Simulation summary

When a neutral Mo interstitial in 2H-MoS2 (P63/mmc) (24-atom cell) is calculated with DFT-HSE06 (remark: doubtful), the total magnetization of the cell is 0.500 μ_B and the largest atomic spin magnetic moment is 0.147 μ_B.
We ran DFT (LDA) on a neutral Ga-site vacancy in Ga2ZnS2Se2 (No. 35) (supercell of 28 atoms) and found that its total magnetization of the cell is 1 μ_B and its largest atomic spin magnetic moment is 0.106 μ_B.
When C substituting for N (site 1 of 4) in α-Si3N4 (P31c) (1 in 16) is calculated with DFT-PBE, the total magnetization of the cell is 1 μ_B and the largest atomic spin magnetic moment is 0.361 μ_B.
We ran DFT-r2SCAN on a neutral Ta vacancy in B-Ta2O5 (C2/c) (28-atom cell) and found that its total magnetization of the cell is 1 μ_B and its largest atomic spin magnetic moment is 0.381 μ_B.
We ran DFT-PBE on Sn substituting for In in AlInZnS4 (No. 160) (sublattice concentration 1/4) (remark: doubtful: the moment doesn't fit the electron count, so bands are partly filled on this k-mesh) and found that its total magnetization of the cell is 0.522 μ_B and its largest atomic spin magnetic moment is 0.121 μ_B.
We ran DFT-PBEsol on neutral antisite In on the Nb sublattice in monoclinic NbInO4 (supercell of 24 atoms) and found that its total magnetization of the cell is 2 μ_B and its largest atomic spin magnetic moment is 0.296 μ_B.
When a neutral Mn-site vacancy in MnS (No. 166) (supercell of 28 atoms) is calculated with DFT-r2SCAN (remark: doubtful: the moment doesn't fit the electron count, so bands are partly filled on this k-mesh), the total magnetization of the cell is 3.24 μ_B and the largest atomic spin magnetic moment is 4.279 μ_B.
When a neutral Sn-site vacancy in SnCdO3 (No. 155) (supercell of 30 atoms) is calculated with DFT-PBEsol, the total magnetization of the cell is 4 μ_B and the largest atomic spin magnetic moment is 0.323 μ_B.
We ran WC on N substituting for O (4-fold site) in fergusonite NbYO4 (No. 15) (12.5% N substitution) and found that its total magnetization of the cell is 1 μ_B and its largest atomic spin magnetic moment is 0.253 μ_B.
When a neutral Se vacancy in TiSnS3Se (P3m1) (24-atom cell) is calculated with HSE03, the total magnetization of the cell is 2 μ_B and the largest atomic spin magnetic moment is 0.629 μ_B.
We ran DFT (LDA) on a neutral Ta-site vacancy in sulvanite-type TaCu3Se4 (supercell of 32 atoms) (remark: doubtful) and found that its total magnetization of the cell is 0.000 μ_B and its largest atomic spin magnetic moment is 0.000 μ_B.
When a neutral vacancy in Si (supercell of 32 atoms) is calculated with PW91 (remark: doubtful: the moment doesn't fit the electron count, so bands are partly filled on this k-mesh), the total magnetization of the cell is 0.667 μ_B and the largest atomic spin magnetic moment is 0.039 μ_B.
When a neutral Cl-site vacancy in hexagonal MgCsCl3 (No. 194) (supercell of 30 atoms) is calculated with DFT-PBE, the total magnetization of the cell is 0.999 μ_B and the largest atomic spin magnetic moment is 0.047 μ_B.
When Ge substituting for In in AlInS3 (No. 155) (sublattice concentration 1/6) is calculated with PBE+D3(BJ) (remark: doubtful), the total magnetization of the cell is 0.249 μ_B and the largest atomic spin magnetic moment is 0.043 μ_B.
When neutral antisite As on the Ga sublattice (site 1 of 5) in AlGa5P4As2 (No. 156) (supercell of 36 atoms) is calculated with DFT-PBE (remark: doubtful), the total magnetization of the cell is 0.159 μ_B and the largest atomic spin magnetic moment is 0.007 μ_B.
When P substituting for C in a sheet of C (12.5% P) is calculated with DFT-PBE (remark: doubtful: the moment doesn't fit the electron count, so bands are partly filled on this k-mesh), the total magnetization of the cell is 0.755 μ_B and the largest atomic spin magnetic moment is 0.080 μ_B.
When a neutral Mo-site vacancy (site 3 of 3) in Mo3WS8 (No. 25) (supercell of 24 atoms) is calculated with PBE+D3(BJ) (remark: doubtful: the moment doesn't fit the electron count, so bands are partly filled on this k-mesh), the total magnetization of the cell is 1.149 μ_B and the largest atomic spin magnetic moment is 0.309 μ_B.
We ran DFT-PBEsol on neutral antisite Co on the Al sublattice (next to 6 Al and 8 Cu) in Al3Cu2Co (No. 123) (supercell of 24 atoms) (remark: doubtful) and found that its total magnetization of the cell is 2.149 μ_B and its largest atomic spin magnetic moment is 0.740 μ_B.
When In substituting for Ba in SnBaO2 (No. 99) (12.5% In substitution) is calculated with DFT-PBEsol (remark: doubtful), the total magnetization of the cell is 0.082 μ_B and the largest atomic spin magnetic moment is 0.016 μ_B.
We ran PBEsol0 on Nb substituting for W in WO3 (P4/nmm) (25% Nb) (remark: doubtful) and found that its total magnetization of the cell is 0.999 μ_B.
We ran DFT-PBEsol on a neutral Sb-site vacancy in In4SbAs3 (No. 215) (supercell of 32 atoms) (remark: doubtful: the moment doesn't fit the electron count, so bands are partly filled on this k-mesh) and found that its total magnetization of the cell is 0.738 μ_B and its largest atomic spin magnetic moment is 0.040 μ_B.
When a neutral Ga interstitial in AlGaN2 (No. 156) (supercell of 36 atoms) is calculated with mBJ, the total magnetization of the cell is 0.927 μ_B and the largest atomic spin magnetic moment is 0.173 μ_B.
We ran PBE+D3(BJ) on a neutral In-site vacancy (site 4 of 4) in In4PAs3 (No. 160) (supercell of 32 atoms) (remark: doubtful) and found that its total magnetization of the cell is 0.295 μ_B and its largest atomic spin magnetic moment is 0.059 μ_B.
When N substituting for C (5-fold site) in rhombohedral Al4C3 (sublattice concentration 1/12) is calculated with DFT-PBEsol (remark: doubtful), the total magnetization of the cell is 0.000 μ_B and the largest atomic spin magnetic moment is 0.000 μ_B.
When In substituting for Si in X1-La2SiO5 (sublattice concentration 1/4) is calculated with DFT-PBEsol, the total magnetization of the cell is 0.999 μ_B and the largest atomic spin magnetic moment is 0.272 μ_B.
We ran DFT-r2SCAN on Se substituting for As (site 2 of 2) in Al3NPAs (No. 156) (sublattice concentration 1/8) (remark: doubtful: the moment doesn't fit the electron count, so bands are partly filled on this k-mesh) and found that its total magnetization of the cell is 0.778 μ_B and its largest atomic spin magnetic moment is 0.123 μ_B.
When Al substituting for Zn in ZnCdSeTe (No. 160) (25% Al substitution) is calculated with DFT-HSE06 (remark: doubtful), the total magnetization of the cell is 0.252 μ_B and the largest atomic spin magnetic moment is 0.036 μ_B.
When a neutral Hf-site vacancy (site 2 of 2) in TiHfO4 (No. 8) (supercell of 36 atoms) is calculated with r2SCAN+D3(BJ), the total magnetization of the cell is 4 μ_B and the largest atomic spin magnetic moment is 0.677 μ_B.
We ran RPBE on a neutral Ga-site vacancy in GaScZnO4 (No. 160) (supercell of 28 atoms) and found that its total magnetization of the cell is 3 μ_B and its largest atomic spin magnetic moment is 0.208 μ_B.
We ran DFT-r2SCAN on a neutral Hf-site vacancy in HfSrO3 (No. 62) (supercell of 40 atoms) and found that its total magnetization of the cell is 4 μ_B and its largest atomic spin magnetic moment is 0.678 μ_B.
When Sb substituting for Ge in GeSi2N4 (No. 9) (sublattice concentration 1/4) is calculated with DFT-PBEsol, the total magnetization of the cell is 0.926 μ_B and the largest atomic spin magnetic moment is 0.161 μ_B.
We ran WC on Cl substituting for O (site 3 of 6) in MoWO6 (No. 7) (8.33% Cl substitution) (remark: doubtful: the moment doesn't fit the electron count, so bands are partly filled on this k-mesh) and found that its total magnetization of the cell is 0.518 μ_B and its largest atomic spin magnetic moment is 0.245 μ_B.